| compound | symmetry | case | functional | ionization energy [eV] |
|---|---|---|---|---|
| Mn6TeO12 | R-3 | (11-20) surface | r²SCAN | 5.57 |
| lanthanum tantalum oxynitride (LaTaON2) | Pna21 | (010) slab | r²SCAN | 4.95 |
| rhombohedral FeF3 | R-3c | (01-12) surface | r2SCAN+U | 9.60 |
| yttrium orthovanadate (YVO4) | P4/nbm | (100) slab | r²SCAN | 7.56 |
| (100) Zn11P6S2 surface | I-43m | - | r2SCAN+rVV10 | 5.36 |
| Al2VO4 | P4122 | (110) surface | r2SCAN+U | 3.83 |
| FeInO3 | Pna21 | (100) surface | r²SCAN | 5.37 |
| (0001) MgBe2P2 surface | P-3m1 | - | r²SCAN | 4.77 |
| magnesium metaborate (MgB2O4) | Pccn | (010) slab | r²SCAN | 7.30 |
| tricobalt tetraselenide (Co3Se4) | P-31m | (0001) slab | r²SCAN | 4.58 |
| LiFe2O2(BO3) | Pbam | (201) surface | r2SCAN+U | 6.14 |
| arsenic (As) | P-3m1 | (0001) slab | r2SCAN+rVV10 | 4.89 |
| (010) CaBe(CO3)2 surface | Pc | - | r²SCAN | 6.73 |
| (11-20) BiPo2O5F surface | P3m1 | - | r²SCAN | 5.52 |
| (100) AgCu7Ir8Re8S32 surface | I-42m | - | r²SCAN | 4.76 |
| (01-11) A-lanthanum oxide surface | - | - | r²SCAN | 5.01 |
| (010) CsFeSe2 surface | C2/c | - | r2SCAN+rVV10 | 4.25 |
| (10-1) CuNi2O3 surface | C2/m | - | r2SCAN+U | 5.14 |
| nickel fluoride (NiF2) | Pbcn | (110) slab | r2SCAN+rVV10 | 7.19 |
| BSe | R-3m | (0001) surface | r2SCAN+rVV10 | 5.43 |
| (001) LiAl(SeO4)2 surface | P-4 | - | r²SCAN | 7.65 |
| NaBa2Fe3O7 | P-421m | (100) surface | r2SCAN+U | 3.96 |
| LiAsF6 | R-3 | (01-12) surface | r²SCAN | 10.68 |
| (0001) GeSb2S4 surface | R-3m | - | r2SCAN+rVV10 | 5.74 |